DFT results

r2SCAN+rVV10 predicts that Pm-3m YPt3(111) on I4/mmm In(101) has a work of separation of 2.60 J/m², a shortest distance across of 2.72 Å and a contact potential of 0.416 eV.

r2SCAN+rVV10 with HSE06 band edges gives Fm-3m CaF2 (110) with a P-4m2 CdZnTe2 (100) [zincblende (110)] overlayer a valence offset (film less substrate) of 4.62 eV and a conduction offset (film less substrate) of -3.34 eV.

r2SCAN+rVV10 gives Fm-3m Na2O (110) on a P4mm BaTiO3 (110) substrate, lattice match 2 a work of separation of 1.25 J/m², a shortest distance across of 2.04 Å and an interface dipole of -2.99 eV.

r2SCAN+rVV10 predicts that the Pd (111)–monolayer BiOBr interface has a unrelaxed work of separation of 0.649 J/m², a spacing of 2.53 Å, a work function of the contact of 5.31 eV and a change of vacuum level on adding the sheet of -0.680 eV.

DFT (r2SCAN) gives pyrochlore Y2Hf2O7 [Fd-3m] an energy of formation of -3.83 eV/atom.

r2SCAN+rVV10 predicts that P-6m2 WC (10-10) on a Pnma BeAl2O4 (100) substrate has a shortest distance across of 1.97 Å and an interface dipole of 0.967 eV.

r2SCAN+rVV10 gives Fm-3m Ag (100) on a F-43m ScPdSb (100) substrate a shortest distance across of 2.68 Å and an interface dipole of 0.465 eV.

HSE06 with r2SCAN's spin-orbit shift predicts that the Bi2Te3/PtS2 vdW heterojunction has a calculated lower sheet's gap of 2.62 eV.

r2SCAN+rVV10 predicts that Pm-3n Nb3Pt (100) on a Fm-3m KF (100) substrate has a shortest distance across of 2.12 Å and an interface dipole of 3.22 eV.

DFT (r2SCAN) predicts that the TaY/HfO2 interface (remark: a learned potential made the glass; this method failed a lab check: effective work function on HfO₂) has an effective work function of 3.31 eV.

r2SCAN+rVV10 predicts that Fm-3m Al (111) on a Pnma Co2Si (001) substrate, lattice match 2 has a work of separation of 3.61 J/m², a shortest distance across of 2.35 Å and a contact potential of -0.745 eV.

r2SCAN+rVV10 with HSE06 band edges predicts that I-42d CuAlS2 (101) with a P63/mmc K3As (10-10) overlayer has a valence offset (film less substrate) of 2.39 eV and a conduction offset (film less substrate) of -0.0123 eV.

HSE06 + SOC gives In0.5Al0.4375Ga0.0625P/AlAs, coherently strained to (001)-oriented GaAs an electron barrier from the first layer into the second of -0.0435 eV, a hole barrier from the first layer into the second of -0.182 eV, a calculated first layer's gap of 2.20 eV and a calculated second layer's gap of 1.97 eV.

r2SCAN+rVV10 with HSE06 band edges gives I4/mmm Ba3In2O6 (001) with a F-43m GaAs (110) overlayer, lattice match 2 a valence offset (film less substrate) of 1.39 eV and a conduction offset (film less substrate) of 0.582 eV.

r2SCAN+rVV10 gives Pm-3m TmMg (110) on a R-3m Bi2GeTe4 (0001) substrate (remark: this method failed a lab check: work of separation) a work of separation of 1.79 J/m².

r2SCAN+rVV10 with HSE06 band edges predicts that Pna21 ZnSiN2 (010) with a P-1 Ca2V2O7 (101) overlayer has a valence offset (film less substrate) of -0.684 eV and a conduction offset (film less substrate) of -1.05 eV.

r2SCAN+rVV10 with HSE06 band edges predicts that BiOCl on PtO2 has an electron barrier from the lower sheet into the upper of 0.177 eV.

r2SCAN+rVV10 predicts that Fm-3m CaS(100) on F-43m TiCoSb(110) has a work of separation of 0.746 J/m², a shortest distance across of 2.55 Å and an interface dipole of -1.40 eV.

r2SCAN+rVV10 gives Ta (110) on top of KCl (001) (remark: this method failed a lab check: a work of adhesion's change between two substrates) a work of separation of 0.370 J/m², a work of adhesion (at most twice the metal's surface energy) of 0.368 J/m² and a contact angle of 151 degrees.

r2SCAN+rVV10 with HSE06 band edges gives Fm-3m Pt(100) on F-43m ZnTe(100) (remark: this method failed a lab check: a barrier's change between two metals on one substrate) an electron barrier of 1.77 eV and a hole barrier of 0.268 eV.

r2SCAN+rVV10 predicts that P6/mmm YGa2 (10-11) on a P-3m1 CaMg2As2 (0001) substrate, lattice match 2 has a shortest distance across of 2.62 Å and an interface dipole of 1.14 eV.

DFT (r2SCAN) predicts that tetragonal GeNi6Si [P4/mmm] has a shear modulus of 105 GPa and a Young's modulus of 273 GPa.

r2SCAN+rVV10 predicts that Fd-3m YRh2 (111) on a P63/mmc BN (0001) substrate (remark: this method failed a lab check: work of separation) has a work of separation of 0.970 J/m².

r2SCAN, of the electrons alone, at long wavelengths gives orthorhombic Al2ErO6Y [Pmc21] a refractive index of 1.952 and a birefringence of 0.033.

r2SCAN+rVV10 predicts that a two-layer As2SO6 slab (remark: this method failed a lab check: normal stiffness) has a normal stiffness of 83.6 GPa/nm.

r2SCAN+rVV10 with HSE06 band edges predicts that F-43m HoNiSb (110) covered by I41/amd Mo2N (101) (remark: this method failed a lab check: a barrier's change between two metals on one substrate; 4f levels left out) has an electron barrier of 0.230 eV and a hole barrier of 0.184 eV.

r2SCAN+rVV10 gives P63/mmc Hf (0001) on a P-4m2 Ga2AsP (112) [zincblende (110)] substrate (remark: this method failed a lab check: work of separation) a work of separation of 2.86 J/m².

r2SCAN+rVV10 with HSE06 band edges gives Fm-3m AgBr(100) on P4/nmm BaHfN2(001) a valence offset (film less substrate) of 0.650 eV and a conduction offset (film less substrate) of 0.452 eV.

r2SCAN+rVV10 gives the Ti3C2Cl2–monolayer phosphorene interface a unrelaxed work of separation of 0.281 J/m², a spacing of 3.38 Å, a work function of the contact of 4.53 eV and a change of vacuum level on adding the sheet of 0.0966 eV.

r2SCAN+rVV10 with HSE06 band edges gives I-4 Cu2ZnSnS4 (001) with a C2/c Bi2Se3O10 (100) overlayer a valence offset (film less substrate) of -3.54 eV and a conduction offset (film less substrate) of -0.175 eV.

r2SCAN with HSE06 band edges predicts that SiGe (001) with a RhSi overlayer has an electron barrier of 0.841 eV and a hole barrier of 0.193 eV.

r2SCAN+rVV10 with HSE06 band edges predicts that BiOBr on ZrSeS (remark: this method failed a lab check: barrier for holes) has a hole barrier from the lower sheet into the upper of 1.66 eV.